crystal; space group; system; method; result
trigonal Ba3 Nb2 O9 Sr1; P-3m1; O-site Cl (Cl_O) (6-fold site), sublattice concentration 1/18; DFT-r2SCAN; substitutional energy 3.20 eV
rhombohedral B2 Eu3 O6; R-3c; B-site Al (Al_B), sublattice concentration 1/8; DFT-PBEsol; "unit cell dimension a 8.923 Å; c 12.17 Å; ⟨dNN⟩ (dopant site, 3-fold coordination) 1.809 Å; change in average atomic volume -1.085 %"